r²SCAN run on SnPt2Si (Pmmn) finished: heat of formation = -0.62 eV/atom
r²SCAN run on MoPr2Te4O14 (P-1) finished: Vzz at the Mo nucleus = 2.74 ×10²¹ V/m², EFG asymmetry parameter η at the Mo site = 0.52, modulus of the molybdenum nuclear quadrupole coupling e²Qq/h = 1.46 MHz, frequency of the uppermost Mo NQR line = 0.418 MHz
r²SCAN run on Sc6CoAs2 (P-62m) finished: cell volume per atom = 19.7 Å3/atom
r²SCAN run on Ta2Ni3Ge (P63/mmc) finished: mean atoms-in-molecules (AIM) charge on Ta = 0.98 e, mean atoms-in-molecules (AIM) charge on Ni = -0.51 e, mean atoms-in-molecules (AIM) charge on Ge = -0.43 e